Task: estimate the transition-state theory on optB88-vdW//r2SCAN+rVV10 (no better than guessing on published processes) result for the initial uptake of tricarbonyl(trimethylenemethane)ruthenium after the inhibitor aniline (100 Pa; a full layer wherever it stays) on bare Co(0001) versus amorphous SiO2 with 4.1 OH per nm² (precursor at 10 Pa) (remark: r2SCAN+rVV10 missed its lab check on sticking probabilities; first steps on ideal surfaces, not a film's selectivity; one patch of a glass that a learned potential made; the limits are for a further step that takes 1 s or no time; the reference surface relaxed to a lower form; the slab has a lower form; this approach missed its lab check on selectivity; uptake on Co(0001) is rough).
Answer: lower bound on the orders of magnitude by which uptake is faster on Co(0001) than on SiO2 at 250 °C -3.0, lower bound on the orders of magnitude by which uptake is faster on Co(0001) than on SiO2 at 350 °C -2.5, upper limit of log10 of the uptake rate on Co(0001) over that on SiO2 at 250 °C -0.7 and upper limit of log10 of the uptake rate on Co(0001) over that on SiO2 at 350 °C 1.5